DFT results

W₂AgCuAl₈ in P312, #149, tungsten-site tantalum (next to 9 Al and 3 Cu), substituted fraction x = 1/6 | r2SCAN+SOC | ΔE_sub -0.28 eV
NiBi₂F₈, bismuth-site hafnium in a sheet, substituted fraction x = 1/6 | r2SCAN (remark: not the ground state) | ionization potential (IP) 4.27 eV
α-Ta2C in P-3m1, Al substituting for Ta, 1 in 18 | HSE06 | density of states N(E) averaged over approximately EF ± 0.4 eV 0.188 states/eV per atom
CdZn4S3Te2 in Imm2, (010) surface, 8.1 Å film | PET-OMAD-S+D3(BJ) (machine-learned potential) | γ_surf 0.60 J/m²
Cu₂O(100) slab in P4₃2₁2, #96, 3.7 Å thick layer | HSE06 (remark: doubtful: it includes the strain energy of another functional's geometry) | γ_surf 0.76 J/m²
RuAsSe(100) slab in P2₁/c, #14, 11.2 Å thick layer | HSE06 | ionization potential (IP) 5.42 eV
Rh₂Ni₃(001) slab in Immm, #71, 12.8 Å thick layer | SOGGA | work function 4.79 eV
Y₂Rh₃GaGe₄ in P4̄m2, #115, gallium-site lead, substituted fraction x = 1/4 | r2SCAN | density of states N(E) averaged over approximately EF ± 0.4 eV 0.430 states/eV per atom
Mo5CuAl2 in P-4m2, neutral Al vacancy, 32-atom cell | r2SCAN+SOC | density of states N(E) averaged over approximately EF ± 0.4 eV 0.616 states/eV per atom
BaSr₂O₃(100) slab in Immm, #71, 5.5 Å thick layer | r2SCAN | ionization potential (IP) 2.77 eV
TaW₄Mo in P3̄m1, #164, neutral tantalum-on-tungsten antisite defect (next to 3 Mo and 5 W), supercell size: 36 atoms, reference: pure elements | r2SCAN (remark: doubtful) | formation energy E_f -0.39 eV
Ti₃InN(100) slab in C2/m, #12, 8.9 Å thick layer | PBEsol | work function 3.96 eV
CaAu2Ge2 in I4/mmm, Al substituting for Ge, 1 in 10 | PBEsol | ΔE_sub -0.33 eV
Tl₃BO₃ in P6₃/m, #176 | DD-RSH-CAM | calculated largest energy gap near the Fermi level 2.409 eV | calculated HOMO-LUMO gap 2.409 eV
Zr₄BN₂ in P2₁/m, #11 | HSE06 (remark: doubtful: the average over energy may be far from the value at the Fermi level itself, and can even change the other way) | density of states N(E) averaged over approximately EF ± 0.4 eV 0.295 states/eV per atom
Zr₂TiO₆ in P4₂/mnm, #136 | HISS | calculated minimum direct energy gap 5.105 eV
MgPd6Ga8 in R-3 | HSE06 (remark: doubtful: it includes the strain energy of another functional's geometry) | formation energy from the elements -0.70 eV atom⁻¹
YNi3Zn2 in Cmmm, neutral O interstitial, 36-atom cell, from the pure elements | HSE06 (remark: doubtful: it includes the strain energy of another functional's geometry) | formation energy E_f -1.38 eV
La₂O(110) slab in P4/mmm, #123, 5.1 Å thick layer | HISS | work function 2.33 eV
HfSnPtSe₆ in Cm, #8 | r2SCAN+D3(BJ) | lattice constant a 14.09 Å | b lattice parameter 3.761 Å | c lattice constant 8.585 Å
TaNb₂W₅ in I4/mmm, #139 | HSE12 | density of states N(E) averaged over approximately EF ± 0.4 eV 0.446 states/eV per atom
Pd₃Sb₂S₂ in I2₁3, #199, neutral palladium-on-antimony antisite defect, supercell size: 28 atoms, reference: pure elements | MS1 (remark: doubtful: it includes the strain energy of another functional's geometry) | formation energy E_f 1.20 eV
Bi3Te2Se2 in C2/m | PBEsol | density of states N(E) averaged over approximately EF ± 0.4 eV 0.369 states/eV per atom | Hill-averaged shear modulus GH 10.57 GPa | polycrystalline Young's modulus (Hill) 28.51 GPa | polycrystalline Poisson's ratio ν (Hill average) 0.349
MgHfZn(100) slab in P4/nmm, #129, 6.4 Å thick layer | r2SCAN | average nearest-neighbour interatomic distance 2.785 Å | slab thickness between the outermost nuclei 5.042 Å | minimum distance between any two atoms 2.692 Å
CaZr4Zn5 in P4/mmm, (110) surface, 9.5 Å film | PBEsol | γ_surf 1.49 J/m²
ordered Ga₀.₅Al₀.₅P₀.₅As₀.₅ in P3m1, #156, phosphorus-site silicon, substituted fraction x = 1/9 | sX-LDA | calculated largest energy gap near the Fermi level 1.329 eV | largest atomic spin magnetic moment 0.058 μ_B
ScHfIrPd in F4̄3m, #216 | PBEsol | elastic tensor component C44 66.81 GPa | polycrystalline Poisson's ratio ν (Hill average) 0.389 | longitudinal acoustic velocity (polycrystalline average) 4.248 km/s | aggregate shear-wave velocity VS 1.813 km/s | θD from elastic constants 236.9 K
RhCo₃Ni₂(112̄0) slab in P3m1, #156, 6.3 Å thick layer | SevenNet-l3i5 (machine-learned potential) | γ_surf 2.48 J/m²
MgZrNb2O8 in P2, V substituting for Zr, 1 in 4 | r2SCAN | total magnetic moment per cell 1 μ_B | largest atomic spin magnetic moment 0.840 μ_B
TiMoReS₆ in Cm, #8, 2D form, 1L nanosheet | r2SCAN+D3(BJ) | average nearest-neighbour interatomic distance 2.387 Å | distance between the outermost atomic planes 3.061 Å | lattice constant a 3.191 Å | b lattice parameter 16.72 Å
K₂CdCl₄(100) slab in C2/m, #12, 5.7 Å thick layer | LDA | ionization potential (IP) 6.12 eV
TiTaCo2Al4 in P4mm | vdW-DF | density of states N(E) averaged over approximately EF ± 0.4 eV 0.703 states/eV per atom